Calculated properties

r2SCAN with HSE06's shift run on non-crystalline HfO₂-La₂O₃-SiO₂ (molar ratio 67.1:22:11) (remark: a learned potential made the glass) finished: calculated Tauc gap = 5.610 eV, refractive index at 633 nm = 2.016
r2SCAN with HSE06's shift run on non-crystalline Ge₃₅Sb₃₄Se₃₁ (remark: a learned potential made the glass; this method failed a lab check: Tauc gap, between like materials) finished: calculated Tauc gap = 0.406 eV
r2SCAN with HSE06's shift run on non-crystalline GeO₂-Nb₂O₅-TiO₂ (molar ratio 79.3:14.9:5.7) (remark: a learned potential made the glass) finished: calculated Tauc gap = 4.633 eV, refractive index at 633 nm = 1.825
r2SCAN with HSE06's shift run on non-crystalline Al₂O₃-P₂O₅ (molar ratio 74:26) (remark: a learned potential made the glass) finished: calculated Tauc gap = 6.325 eV, refractive index at 633 nm = 1.606
r2SCAN with HSE06's shift run on non-crystalline SiO₂-MgO-Al₂O₃ (molar ratio 81.4:15.5:3.1) (remark: a learned potential made the glass) finished: calculated Tauc gap = 6.734 eV, refractive index at 633 nm = 1.505
r2SCAN with HSE06's shift run on non-crystalline HfO₂-La₂O₃-Al₂O₃ (molar ratio 71.8:14.7:13.5) (remark: a learned potential made the glass) finished: calculated Tauc gap = 5.452 eV, refractive index at 633 nm = 2.010
r2SCAN with HSE06's shift run on non-crystalline Bi₂O₃-SiO₂-TiO₂ (molar ratio 44.9:36.2:18.8) (remark: a learned potential made the glass) finished: calculated Tauc gap = 3.764 eV, refractive index at 633 nm = 2.216
r2SCAN with HSE06's shift run on non-crystalline Si₀.₇₆Zr₀.₂₄O₀.₃₅N₁.₁ (remark: a learned potential made the glass) finished: calculated Tauc gap = 3.480 eV, refractive index at 633 nm = 2.175